Simulation summary

[r2SCAN+U] CrNb3O12Sr4 [No. 229]: real part of the dielectric function at 633 nm = 2.4, imaginary part of the dielectric function at 633 nm = 0.30
[DFT-r2SCAN] Au2InMg7 [No. 139]: small-sphere absorption in water over the 400–700 nm range = 12 μm²/μm³, small-sphere absorption in water over the 700–1350 nm range = 4.5 μm²/μm³
[r2SCAN+rVV10] C7H6MnN4O2 [No. 14]: nearest-neighbour N–H distance = 1.02 Å, nearest-neighbour C–H distance = 1.08 Å, closest N–N contact distance = 1.17 Å, nearest-neighbour C–O distance = 1.27 Å, closest C–C contact distance = 1.38 Å, nearest-neighbour Mn–O distance = 2.06 Å
[r2SCAN+U] RbFeCl3·2H2O [No. 54]: 1s orbital population per H atom (occupied states) = 0.4, VBM-referenced center of mass of the occupied H 1s partial DOS = -8.28 eV, 3p orbital population per Cl atom (occupied states) = 5.7, VBM-referenced center of mass of the occupied Cl 3p partial DOS = -2.45 eV
[DFT-r2SCAN] indium metal (In) [No. 225]: DOS at EF = 0.44 per eV per atom
[DFT-r2SCAN] Mn4Ni15Si [No. 123]: Drude plasma frequency = 4.30 eV, root mean square (RMS) electron velocity on the Fermi surface = 4.16 ×10⁵ m/s, electrical resistivity times electron MFP = 13.2 ×10⁻¹⁶ Ω m², minimum plasma energy ħω_p = 3.82 eV, maximum Drude plasma frequency = 4.52 eV, resistivity scaling figure of merit ρλ for the best axis = 11.3 ×10⁻¹⁶ Ω m²
[r2SCAN+rVV10] Ag3Br6Cl2Pd [No. 12]: wavelength of the dip in reflectivity = 520 nm, dip reflectance = 17 %
[r2SCAN+U] KAgPuBr5 [C2/c]: magnitude of the Pu spin magnetic moment with spin-orbit coupling = 4.66 Bohr magnetons, net spin moment with SOC = 4.86 μB per formula unit
[DFT-r2SCAN] IrMg3 [No. 185]: nearest-neighbour Mg–Ir distance = 2.64 Å
[DFT-HSE06] Ba6S5Se [No. 12]: computed minimum direct band gap = 3.18 eV, computed Eg^SOC = 2.98 eV
[r2SCAN with spin–orbit coupling] C12H8N2O6U [No. 9]: spin splitting ΔEVB = 14 meV, spin-splitting energy ΔE (CB) = 8 meV
[DFT-r2SCAN] Fe6IrRh [No. 123], 193Ir Mössbauer resonance: Ir isomer shift δ (vs. Ir metal) = 0.61 mm/s
[DFT-r2SCAN] Y8Cu2S [C2/m]: zz component of the Cu electric-field-gradient tensor in its principal axis system = 4.23 ×10²¹ V/m², (Vxx − Vyy)/Vzz at the Cu site = 0.81, size of the Cu NMR quadrupolar coupling CQ = 22.5 MHz, Cu NQR frequency ν_NQR (highest line) = 12.4 MHz, zz component of the S electric-field-gradient tensor in its principal axis system = 0.98 ×10²¹ V/m², (Vxx − Vyy)/Vzz at the S site = 0.09
[r2SCAN+rVV10] C14H32Gd2O28 [No. 2]: μ0M = 0.25 T
[r2SCAN+rVV10] Se2Te [No. 164]: ratio of bulk to shear moduli (K/G) = 1.62, compressional wave velocity = 3.12 km s⁻¹, S-wave velocity VS = 1.81 km s⁻¹, average acoustic velocity = 2.01 km s⁻¹, ΘD = 199 K, κph,min = 0.41 W m-1 K-1
[DFT-r2SCAN] FeNO [No. 139]: net magnetic moment μ = 0.00 μB per atom
[DFT-r2SCAN] LiSr3SbO6 [R-3c]: ratio of bulk to shear moduli (K/G) = 1.85, compressional wave velocity = 5.71 km s⁻¹, S-wave velocity VS = 3.20 km s⁻¹, average acoustic velocity = 3.56 km s⁻¹, ΘD = 439 K, κph,min = 1.2 W m-1 K-1
[r2SCAN+rVV10] AsBr2SbSr4 [No. 10]: electron density-of-states effective mass = 0.59 m0, conduction band effective density of states Nc at 300 K = 1.2e+19 cm⁻³, energy of the next conduction band above the lowest one = 0.01 eV, hole mass = 1.0 m0, mdh* = 1.8 m0, effective valence band density of states (300 K) = 6.3e+19 cm⁻³
[DFT-r2SCAN] NbMnAu2 [P4/mmm]: elastic stiffness C11 = 203 GPa, elastic stiffness C12 = 109 GPa, elastic stiffness C13 = 132 GPa, elastic stiffness C33 = 216 GPa, elastic stiffness C44 = 88.9 GPa, elastic stiffness C66 = 40.4 GPa
[DFT-HSE06] Cs2(HF)(HF2)Cl [Fmm2]: computed Eg = 7.07 eV
[DFT-r2SCAN] HfTi3Si4 [Pm]: CIELAB lightness L* = 75, a* (CIELAB colour) = 1, CIELAB b* = 4, metric chroma C*ab = 4
[r2SCAN+U] NaCuCo2F8 [Cmmm]: avg. Bader charge (Na) = 0.90 e, avg. Bader charge (Cu) = 1.64 e, avg. Bader charge (Co) = 1.66 e, avg. Bader charge (F) = -0.73 e
[DFT-r2SCAN] AlB2Mo2Ru5 [No. 127]: nearest-neighbour Ru–B distance = 2.13 Å, nearest-neighbour Ru–Al distance = 2.54 Å, nearest-neighbour Mo–B distance = 2.57 Å
[DFT-r2SCAN] MnS3Ti [No. 148]: band-gap shift per unit pressure = -38.5 meV/GPa, computed bandgap volume deformation potential αV = 3.03 eV, computed rate of change of the minimum vertical gap with the natural logarithm of volume = 3.18 eV, d ln μ/d ln V of the magnetic moment μ = 0.36, K = 78.7 GPa
[r2SCAN with spin–orbit coupling] Cr4CuInS8 [No. 160]: orbital moment μL of Cu for spins parallel to the c axis = 0.015 Bohr magnetons, copper orbital moment m_orb for S ∥ a = 0.016 Bohr magnetons
[DFT-r2SCAN] Ge4Ni2Y3 [No. 12]: avg. Bader charge (Y) = 1.73 e, avg. Bader charge (Ni) = -0.75 e, avg. Bader charge (Ge) = -0.92 e
[r2SCAN+rVV10 shifted to the HSE06 gap] Rb2CeCu2Se4 [C2/m]: zero-frequency electronic refractive index = 2.63, electronic contribution to the dielectric constant = 6.93, refractive index at 589 nm = 3.00, static electronic birefringence = 0.575, birefringence value (Δn) at λ = 589 nm = 0.991, direct absorption onset at α = 1 μm⁻¹ = 1.33 eV
[DFT-r2SCAN] Ba2Mg5In3 [Ibam]: zz component of the Ba electric-field-gradient tensor in its principal axis system = 3.50 ×10²¹ V/m², (Vxx − Vyy)/Vzz at the Ba site = 0.02, size of the Ba NMR quadrupolar coupling CQ = 20.0 MHz, Ba NQR frequency ν_NQR (highest line) = 9.99 MHz
[DFT-r2SCAN] La2MnPt3As4 [P-4m2]: Fermi-level DOS including spin-orbit effects = 0.35 per eV per atom
[DFT-r2SCAN] Co4FeGa [No. 12]: elastic stiffness C44 = 144 GPa, elastic stiffness C55 = 103 GPa, elastic stiffness C66 = 151 GPa, elastic stiffness C15 = -46.6 GPa, elastic stiffness C25 = -1.0 GPa, elastic stiffness C35 = 56.0 GPa
[DFT-HSE06] BiInTe2 [No. 166]: computed Eg = 0.00 eV
[DFT-r2SCAN] Ru2CrGe [P4/mmm]: 4d orbital population per Ru atom (occupied states) = 7.5, occupied Ru 4d band centre relative to EF = -2.79 eV, 3d orbital population per Cr atom (occupied states) = 4.8, occupied Cr 3d band centre relative to EF = -2.30 eV, 4s orbital population per Ge atom (occupied states) = 1.3, occupied Ge 4s band centre relative to EF = -9.92 eV